First-principles data

1. AsFSr in #63: HSE12 (remark: doubtful: the k-mesh, or the interpolation on it, may be too coarse) density of states within about 0.2 eV of the Fermi level 0.142 states/eV per atom
2. OZr3 in #182: revTPSS density of states within about 0.2 eV of the Fermi level 0.704 states/eV per atom
3. NbS6Sn2 in #12: r²SCAN density of states within about 0.2 eV of the Fermi level 0.209 states/eV per atom
4. Co2IrSi5Ti in #156, -1% biaxial strain in the (0001) plane: r²SCAN density of states within about 0.2 eV of the Fermi level 0.507 states/eV per atom, energy relative to the unstrained cell 2.379 meV/atom, mean in-plane stress, positive in tension -2.038 GPa
5. Pt2AgSn4 in R-3m: OFR2 density of states within about 0.2 eV of the Fermi level 0.335 states/eV per atom
6. CuRu2Ti3 in #123: r²SCAN density of states within about 0.2 eV of the Fermi level 0.678 states/eV per atom
7. YCo2NiGa4 in R-3m, -1% uniaxial strain along [0001]: HISS density of states within about 0.2 eV of the Fermi level 0.340 states/eV per atom
8. AuPd2PtZn in #63: WC density of states within about 0.2 eV of the Fermi level 0.645 states/eV per atom